Simulation summary

Compound; Case; Theory; Remark; Quadrupole coupling C_Q of ¹⁷O [MHz]; Field-gradient asymmetry η
reduced-density amorphous InGaZnO4 (ρ = 5.53 g cm⁻³); "O atom (bonded to 1 In and 2 Ga; 3.73 Å from the defect) at interstitial H (charge -1; as a hydroxyl; nearest metals Ga at 2.4 Å, Zn at 2.5 Å, Ga at 2.7 Å, In at 2.9 Å and Zn at 3.0 Å)"; r2SCAN; "such values missed their lab check; a learned potential made the glass; metals trap two of the electrons, and in HSE06 such forms are almost never as stable as charge +1; includes a lasting rearrangement of the glass"; 3.97; 0.73